Simulation summary

Si(100)-(2×1) surface with all dimers doubly occupied by F (one per dimer atom), one impact of a neutral 5 eV Cl atom, normal incidence, aim point 0.1 Å from the highest-lying Si, line–atom distances 0.59 Å (F, 1.5 Å above top) and 0.10 Å (Si, at top), 0 K slab, depth = distance below the highest host atom, negative when above / r2SCAN molecular dynamics (remark: one trajectory, not a mean) / change in potential energy ΔU at t = 1.3 fs -0.12 eV / change in potential energy ΔU at t = 13.2 fs -0.08 eV / change in potential energy ΔU at t = 25.4 fs 0.53 eV / change in potential energy ΔU at t = 35.5 fs 1.79 eV / change in potential energy ΔU at t = 42.6 fs 1.22 eV / change in potential energy ΔU at t = 67.6 fs 0.51 eV